MgPdPtAl (F-43m)
functional: r2SCAN meta-GGA
mean Bader basin volume (Mg): 5.0 Å³
mean Bader basin volume (Pd): 20.9 Å³
mean Bader basin volume (Pt): 26.7 Å³
mean Bader basin volume (Al): 6.6 Å³

sulvanite-type Cu$_{3}$VTe$_{4}$
functional: r2SCAN+rVV10
mean Bader basin volume (Cu): 15.7 Å³
mean Bader basin volume (V): 11.7 Å³
mean Bader basin volume (Te): 35.3 Å³

BaW$_{16}$O$_{42}$(P$_{2}$O$_{7}$)$_{2}$ (C2/m)
functional: r2SCAN+U
mean Bader basin volume (Ba): 25.3 Å³
mean Bader basin volume (W): 9.1 Å³
mean Bader basin volume (P): 2.8 Å³
mean Bader basin volume (O): 14.9 Å³

Y$_{11}$Pd$_{4}$Zn$_{9}$ (Cmmm)
functional: r2SCAN meta-GGA
mean Bader basin volume (Y): 16.9 Å³
mean Bader basin volume (Pd): 26.4 Å³
mean Bader basin volume (Zn): 26.1 Å³

MgFeTi(PO$_{4}$)$_{3}$ (R3c)
functional: r2SCAN+U
mean Bader basin volume (Mg): 5.2 Å³
mean Bader basin volume (Fe): 7.4 Å³
mean Bader basin volume (Ti): 6.9 Å³
mean Bader basin volume (P): 2.8 Å³
mean Bader basin volume (O): 15.5 Å³

Gd$_{2}$Zn$_{2}$SbAsO$_{2}$ (P4mm)
functional: r2SCAN meta-GGA
mean Bader basin volume (Gd): 16.2 Å³
mean Bader basin volume (Zn): 14.6 Å³
mean Bader basin volume (Sb): 33.7 Å³
mean Bader basin volume (As): 28.2 Å³
mean Bader basin volume (O): 13.0 Å³

Mg$_{3}$Zr$_{2}$TiN$_{6}$ (C2/m)
functional: r2SCAN meta-GGA
mean Bader basin volume (Mg): 4.8 Å³
mean Bader basin volume (Zr): 10.2 Å³
mean Bader basin volume (Ti): 7.6 Å³
mean Bader basin volume (N): 14.8 Å³

Pt$_{5}$Sb$_{2}$ (C2/c)
functional: r2SCAN meta-GGA
mean Bader basin volume (Pt): 18.9 Å³
mean Bader basin volume (Sb): 17.7 Å³